Formula & Case & Functional & Remark & Result \\
\hline
missing oxygen atom with 2 added fluorine atoms near the monolayer-MoS$_2$/amorphous-HfO$_2$ interface & d$_{int}$ = 1.1 Å (in a-HfO$_2$, from interface #1) & HSE06+D3(BJ) & one site in one model; the defect moves or rebonds away from this site; includes a wider rearrangement of the stack; not checked against measurements & binding energy (positive if bound) relative to 2 free F atoms (charge 0 before and after) 12.11 eV \\
(V_N + 2F) defect near the interface of SiO$_2$ on the polar surfaces of GaN & 1.3 Å inside GaN from interface 1, SiO$_2$/GaN on the (0001) Ga face & HISS & one site in one model; the defect moves or rebonds away from this site; not checked against measurements & binding energy (positive if bound) relative to 2 free F atoms (charge +1 before and after) 9.25 eV \\